We ran OFR2 on MgTaAu$_2$ (P4/mmm) and found that its DOS within ~0.4 eV of E$_F$ is 0.538 states/eV per atom.

When CrRu$_2$Zn$_2$ (I4/mmm) is calculated with DFT-PBEsol, the DOS within ~0.4 eV of E$_F$ is 0.775 states/eV per atom.

When Sc$_2$Ti$_2$GaGe (P4/nmm) (2 + 2 superlattice) is calculated with DFT-PBEsol, the DOS within ~0.4 eV of E$_F$ is 0.998 states/eV per atom.

We ran r²SCAN+rVV10 on LaAuIn$_3$ (I4mm) and found that its DOS within ~0.4 eV of E$_F$ is 0.302 states/eV per atom.